Simulation summary

monoclinic rubidium carbodiimide in C2/m, no. 12 by r2SCAN meta-GGA => calculated band gap 3.46 eV
trigonal Li3YAs2 in P-3m1, no. 164 by DFT-LDA => calculated band gap 0.00 eV